Calculated properties

compound, symmetry, case, method, remark, surface energy [J/m2]
SrAl2C2, "I4/mmm, #139", (105) face, r²SCAN, -, 1.17
Os2Ga5Si, "Pnnm, #58", (001) face, r²SCAN, -, 1.22
Cd14SnTe16, "I-42m, #121", (001) face, r²SCAN+rVV10, -, 0.45
Zr2CN, "R-3m, #166", (10-14) face, r²SCAN, -, 1.60
NiIn4, "Cmce, #64", "(001) face, spin-restricted", r²SCAN+rVV10, -, 0.66
SiB6CP6, "R3m, #160", (01-18) face, r²SCAN+rVV10, may be polar, 2.63
BaPb4Bi5Cu5O10Se5, "P4/n, #85", (001) face, r²SCAN+rVV10, -, 0.23
ZrOs2, P63/mmc, (10-12) surface, r²SCAN, -, 2.74
L10 PdAu, P4/mmm, (110) surface, r²SCAN, -, 1.47
LiCdZnTe3, "P-3m1, #164", (11-23) face, r²SCAN+rVV10, -, 0.29
Ag4Co3ReTe16, "P-1, #2", (01-1) face, r²SCAN+rVV10, -, 0.54
LaCuS2, "P21/c, #14", (011) face, r²SCAN, -, 0.55